Within PBEsol, the Ti-substituted (112)[1-10] STGB (Mo site) of C11b MoSi2 (with 1.22 solute atoms per square nanometre) (remark: not checked against measurements) is found to have an E_seg at the most stable site vs. the same site type in bulk MoSi2 (negative if bound) of -0.86 eV.